First-principles data

Task: estimate the DFT (PBEsol) result for monoclinic AlGeO8Sc3 (space group No. 8) (remark: doubtful: the cell and its end members may not have kept one structure).
Answer: mixing energy relative to Al4GeO8 and Sc4GeO8 in the C2/m structure 49.99 meV atom⁻¹